DFT results

crystal, symmetry, case, functional, remark, maximum zone-center phonon frequency (no LO-TO splitting) [1/cm]
TiCu, R-3m, -, EAM (force field), doubtful: it relaxed to a cell whose proportions differ from the given one's by over 8%; without LO-TO splitting, 284
Mg3Na2P2S, P4/mmm, -, SevenNet-0 (machine-learned potential), without LO-TO splitting, 378
Ca2MnVO6, P4/mmm, -, PET-OMat-S (machine-learned potential), without LO-TO splitting, 626
Pb3SnS2Se2, Pmmm, -, PBE, without LO-TO splitting, 188
Sc5AlN6, C2/m, -, PET-MAD-S 1.6 (machine-learned potential), without LO-TO splitting, 687
hcp lutetium, -, -, r2SCAN, "doubtful: the pseudopotential, basis or grid may have caused an error; without LO-TO splitting", 129
yttrium orthoaluminate, R32, under 6 GPa pressure, PBEsol, without LO-TO splitting, 723
antimony(III) telluride, -, "nanosheet, both in-plane lattice constants changed by +1%", LDA, without LO-TO splitting, 176
HfZrTi2O8, Pmm2, -, MACE-MPA-0+D3(BJ) (machine-learned potential), without LO-TO splitting, 637
SnGeSi14, P-42m, -, PET-OMAD-S (machine-learned potential), without LO-TO splitting, 488
ZrNiGe2Si2, C2, -, PET-OMat-S (machine-learned potential), without LO-TO splitting, 388
WTa3Si2Ge2, Pm, -, SevenNet-0 (machine-learned potential), doubtful: it relaxed to a cell whose proportions differ from the given one's by over 8%; without LO-TO splitting, 391